Computed values

We ran r2SCAN+rVV10 on Ba$_{5}$Sb$_{3}$ (space group P6$_{3}$/mcm, No. 193) and found that its formation enthalpy is -1.26 eV atom⁻¹.
When Y$_{2}$ScC$_{2}$ (space group C2/m, No. 12) is calculated with DFT-r2SCAN, the formation enthalpy is -0.43 eV atom⁻¹.